Simulation summary

## amorphous InGaO_x (In/Ga = 2/1), nearest metal to an H on metal at interstitial H (charge -1)
HSE06 ΔSCF on r2SCAN geometries results
remark: not checked against measurements; a learned potential made the glass; some sites aren't minima in HSE06; some sites include a lasting rearrangement of the glass; most sites probably have a lower form
intersite spread in the chemical shift of the Ga 2p photoelectron binding energy (1σ, restricted to the 11 sites where that atom is Ga): 0.22 eV

## amorphous In-Ga oxide (In:Ga = 1:5), metal atom (of those within 4 Å) whose 1s level changes most at interstitial H (charge +1)
LAK ΔSCF on r2SCAN geometries results
remark: not checked against measurements; a learned potential made the glass; some sites include a lasting rearrangement of the glass
intersite spread in the chemical shift of the Ga 2p photoelectron binding energy (1σ, restricted to the 24 sites where that atom is Ga): 0.28 eV
intersite spread in the chemical shift of the In 3d photoelectron binding energy (1σ, restricted to the 8 sites where that atom is In): 0.25 eV

## amorphous In-Ga oxide (In:Ga = 3:1), metal with a share of the trapped electrons at interstitial H (charge -1; with two electrons trapped on metals)
LAK ΔSCF on r2SCAN geometries results
remark: not checked against measurements; a learned potential made the glass; some sites may ionize in a larger cell; some sites aren't minima in HSE06; some sites include a lasting rearrangement of the glass; most sites are probably less stable than at charge +1
intersite spread in the chemical shift of the Ga 2p photoelectron binding energy (1σ, restricted to the 8 sites where that atom is Ga): 0.28 eV

## amorphous InGaO_x (In/Ga = 1/2), nearest metal to an H on metal at interstitial H (charge -1)
HSE06 ΔSCF on r2SCAN geometries results
remark: not checked against measurements; a learned potential made the glass; some sites include a lasting rearrangement of the glass; most sites probably have a lower form
intersite spread in the chemical shift of the Ga 2p photoelectron binding energy (1σ, restricted to the 22 sites where that atom is Ga): 0.23 eV
intersite spread in the chemical shift of the In 3d photoelectron binding energy (1σ, restricted to the 10 sites where that atom is In): 0.34 eV